Compound	Symmetry	Method	Result
KLiZn2Cl6	C2/c	r²SCAN+rVV10	electron mass (at 11° from c) 0.48 m_e; electron mass (at 11° from the normal to the bc plane) 0.55 m_e; electron mass (along b) 0.61 m_e
BaCa2SnBr8	P2/m	r²SCAN+rVV10	electron mass (at 2° from [10−1]) 0.35 m_e; electron mass (along [101]) 6.5 m_e